compound & space group & case & functional & remark & result \\
\hline
InPt9Ti2 & P4/mmm, #123 & neutral missing platinum atom (site 4 of 4), supercell size: 24 atoms, reference: pure elements & optB88-vdW & doubtful: it includes the strain energy of another functional's geometry & formation energy 1.21 eV \\
In12GaSn3 & P4/mmm & neutral In vacancy (site 1 of 5), 32-atom cell & mBEEF & - & density of states within about 0.4 eV of the Fermi level 0.487 states/eV per atom \\
Fe5Ni2Pd2Pt & P4mm, #99 & lead-for-palladium substitution (site 1 of 2), dopant: Pb, 25% & r2SCAN & - & density of states within about 0.4 eV of the Fermi level 0.669 states/eV per atom; spin polarisation near the Fermi level -56.20 %; net spin moment of the cell 34.61 μB; largest spin moment on one atom 3.233 μB \\
MgHgZn2S4 & R3m & (11-20) surface, 7.8 Å film & LDA & - & ionization energy 6.07 eV \\